Simulation summary

compound; case; method; remark; result; lab value
m-phase HfO2 (P21/c) containing lanthanum at 6.25% and niobium at 6.25% of all cations; epitaxially strained to the (001) plane of the polar phase at 0% biaxial strain, in its own lowest-energy orientation, single Hf28La2Nb2O64 SQS; HSE06 on r2SCAN+rVV10 geometries; not checked against measurements; calculated E_g (counting any defect levels) 4.6 eV; -
Hf0.5Zr0.5O2 (polar orthorhombic Pca2₁) doped with Al on 6.25% of the cation sublattice and charge-balanced by vacancies on 1.56% of O sites; epitaxially strained to the (111) plane of the polar phase at 0% biaxial strain, in its own lowest-energy orientation, single Hf15Zr15Al2O63 SQS; HSE06 on r2SCAN+rVV10 geometries; not checked against measurements; calculated E_g (counting any defect levels) 5.2 eV; -
WSSe/MoSe2 bilayer (AbA CaC stacking, top layer ordered S-W-Se from the interface outward); stacking listed bottom to top, anions in uppercase, layers strained to a common in-plane lattice constant; rev-vdW-DF2; not checked against measurements; calculated E_g 1.0 eV; -
perovskite SrTiO3 with 5 Hf for Ti in 8 formula units; one quasi-random cell, stress-free, space group P1; HSE06 on r2SCAN+rVV10 geometries; not checked against measurements; calculated E_g 4.2 eV; -
alpha-vanadium(V) oxide; -; optB88-vdW//rev-vdW-DF2; "has imaginary modes; on a k-mesh that can miss the band edges"; calculated E_g 1.8 eV; band gap 2.1 eV
a (111) superlattice of perovskite SrTiO3 and CaZrO3; 3 and 1 cation planes in turn, stress-free, space group R3; HSE06 on r2SCAN+rVV10 geometries; not checked against measurements; calculated E_g 4.2 eV; -
tetragonal P42/nmc phase of HfO2 with Sn on 6.25% of the cation sublattice and charge-uncompensated vacancies on 3.12% of the O sublattice; no applied stress, one SQS realization with cell contents Hf30Sn2O62; DFT (PBEsol); "not checked against measurements; the tetragonal cell is distorted, and is tetragonal only on average"; calculated E_g (counting any defect levels) 2.8 eV; -
antipolar orthorhombic (Pbca) HfO2 with Si on 6.25% of the cation sites, with the dopants filling adjacent cation planes in turn, normal to the polar phase's c axis; unstrained Hf30Si2O64 supercell; DFT (r2SCAN); not checked against measurements; calculated E_g (counting any defect levels) 4.7 eV; -
Pca2₁ Hf0.5Zr0.5O2; (001) film, equibiaxial strain -3%, one SQS realization (Hf16Zr16O64), lowest unconstrained path found for polarization switching in 32 f.u.; HSE06 on r2SCAN+rVV10 geometries; -; calculated E_g (at the transition state) 5.7 eV; -
Hf0.5Zr0.5O2 (polar orthorhombic Pca2₁) doped with Fe on 6.25% of the cation sublattice and charge-balanced by vacancies on 1.56% of O sites; no applied stress, one SQS realization with cell contents Hf15Zr15Fe2O63; DFT (r2SCAN); not checked against measurements; calculated E_g (counting any defect levels) 1.9 eV; -
layered hexagonal (held flat) AlN with Lu on 4.17% of the cation sites; stress-free, one quasi-random Al46Lu2N48 cell; HSE06 on r2SCAN+rVV10 geometries; this method missed its lab check; calculated E_g (counting any defect levels) 4.5 eV; -
wurtzite-type Al0.75Sc0.25N with lanthanum substituted on 16.7% of the cation sites; (0001) film, equibiaxial strain +2%, one SQS realization (Al28Sc12La8N48), lowest unconstrained path found for polarization switching in 48 f.u.; HSE06 on r2SCAN+rVV10 geometries; -; calculated E_g (at the transition state) 3.3 eV; -
silicon-doped o-HfO2 (Pbcn), dopant content 3.12% of cation sites; no applied stress, one SQS realization with cell contents Hf31SiO64; HSE06 on r2SCAN+rVV10 geometries; not checked against measurements; calculated E_g (counting any defect levels) 6.2 eV; -
AlN in the flat-layer P6_3/mmc-type hexagonal structure (planarity imposed), 4.17% of cation sites occupied by B; pinned to the wurtzite polymorph's (0001) surface mesh, biaxial in-plane strain of +1%, cation disorder from a single Al46B2N48 SQS; HSE06 on r2SCAN+rVV10 geometries; this method missed its lab check; calculated E_g (counting any defect levels) 4.7 eV; -
rutile TiO2 supercell (16 formula units) with 1 Ca and 2 Ta substituting for Ti atoms; lowest-energy config. found, stress σ = 0, s.g. P1; HSE06 on r2SCAN+rVV10 geometries; "not checked against measurements; the rutile cell can't hold a distortion that may lower it"; calculated E_g 3.4 eV; -
Pca2₁ HfO2; (111) film, biaxial in-plane strain of -3%; DFT (PBEsol); not checked against measurements; calculated E_g 4.3 eV; -